Simulation summary

r²SCAN predicts that the 189Os Mössbauer spectrum of YbOs2Si2 (space group I4/mmm) has an isomer shift δ at the Os site referred to the iridium-189 source of 0.13 mm/s, a Mössbauer quadrupole coupling of osmium of 16.18 mm/s, an EFG Vzz (Os) of 22.7 ×10²¹ V/m² and an Os quadrupolar asymmetry parameter ηQ of 0.02. r²SCAN predicts that the 189Os Mössbauer spectrum of Sc3OsC4 (space group C2/m) has an isomer shift δ at the Os site referred to the iridium-189 source of -0.06 mm/s, a Mössbauer quadrupole coupling of osmium of 28.09 mm/s, an EFG Vzz (Os) of 39.4 ×10²¹ V/m² and an Os quadrupolar asymmetry parameter ηQ of 0.24. r²SCAN gives the 189Os Mössbauer spectrum of LaOsSi (space group P4/nmm) an isomer shift δ at the Os site referred to the iridium-189 source of -0.07 mm/s, a Mössbauer quadrupole coupling of osmium of 11.73 mm/s, an EFG Vzz (Os) of 16.5 ×10²¹ V/m² and an Os quadrupolar asymmetry parameter ηQ of 0.00. r2SCAN+rVV10 predicts that the 189Os Mössbauer spectrum of RbOsH2Cl8 (space group P-1) has an isomer shift δ at the Os site referred to the iridium-189 source of 0.13 mm/s, a Mössbauer quadrupole coupling of osmium of 4.44 mm/s, an EFG Vzz (Os) of 6.24 ×10²¹ V/m² and an Os quadrupolar asymmetry parameter ηQ of 0.97.